Simulation summary

## regular In–O bond near the interface between amorphous InGaZnO4 and amorphous Al2O3 on top of it, 3.3 Å into the amorphous InGaZnO4 from interface 2, total charge 0, reaction: In-O + H2O → In-OH + H-O
r²SCAN+rVV10 results
remark: one path at one site in one model; may include a change elsewhere in the stack; the products have a lower arrangement; not checked against measurements
activation energy of the reverse reaction: 0.03 eV
reaction energy: 0.54 eV

## bare Si(100), with buckled dimers (p(2×2)), etch step (*Si)2(*SiBr)SiBr → (*Si)2SiBr2 + *Si (Br moving from its neighbour; once the site has reacted with 1 Br2), 1.18 nm² cell
r²SCAN+rVV10 results
remark: this method missed its lab check on barriers; other bonds change too; the product isn't quite the equation's
Ea,rev: 1.29 eV

## a Si dangling bond (backed by three Si) near the interface of SiO2 on Si(001) (model 3), 0.8 Å into the Si from interface 2, total charge 0, reaction: Si• + H2 → Si-H + H
r2SCAN results
remark: one path at one site in one model; the end was held apart, and is no minimum; a doubtful saddle; no saddle lies above both ends; the same calculation in HSE06 missed its lab check
activation energy of the reverse reaction: 0.00 eV

## 2×1-reconstructed Si(001), otherwise H-terminated, reaction SiH2Cl* + H* → SiH2* + HCl(g) (elimination from an adsorbed fragment; the group's Cl leaves with the other site's H) at the two atoms of one dimer (Ge-SiH2Cl and Ge-H), slab model with a 2.36 nm² lateral cell
HSE06-D3(BJ)//r²SCAN+rVV10 results
remark: not checked against measurements; a lower path may exist; the path's product lies well above the lowest
energy barrier of the reverse surface reaction, from adsorbed products: 0.29 eV

## bare a-InGaZnO4 slab, etch step *GaF2 + HF(g) → *GaF2-F + H (on 1 O) (HF splitting its H-F bond; once the site has reacted with 2 HF), periodic surface cell, 1.16 nm² in area
HSE06-D3(BJ)//r²SCAN+rVV10 results
remark: not checked against measurements; a lower path may exist; a surface atom is also pulled from its site; one patch of a glass that a learned potential made; other bonds change too; the product isn't quite the equation's
Ea,rev: 0.64 eV

## bare α-Al2O3(0001), ligand transfer O* + Hhfac → O-H* + hfac*, which hands hfac to a top Al atom (originally bonded to 3 O), 1.37 nm² cell
rev-vdW-DF2//r²SCAN+rVV10 results
remark: not checked against measurements; a barrierless path may exist; a higher saddle may lie on the way; a lower path may exist; the saddle covers only a later part of the step; the saddle covers only part of the step; the saddle may be that of another motion
Ea,rev: 0.04 eV

## C dangling bond (backed by three Si, a C adatom over a second-layer C) near the interface of nitrided SiO2 on the polar faces of 4H-SiC, 0.5 Å into the amorphous SiO2 from interface 1, the Si face, (0001), of 4H-SiC against nitrided SiO2, total charge +1, reaction: C-H + H on an anion → bare C + H2
r2SCAN results
remark: one path at one site in one model; the bonds that change differ from those named; an end point may not be fully relaxed; more than one step, with one saddle converged; the same calculation in HSE06 missed its lab check
activation energy of the reverse reaction: 0.98 eV

## GaN(10-10) (clean surface), etch step (*N)2(*NCl)GaCl → the surface without it + GaCl(g) (GaCl leaving; once the site has reacted with 1 Cl2), simulation box with 0.99 nm² in-plane area
r²SCAN+rVV10 results
remark: not checked against measurements; a spin crossing wasn't calculated; it's only for a move to another site; the product is barely a minimum; the saddle may be that of another motion
backward activation energy Ea,b (adsorbed products as reference): 0.02 eV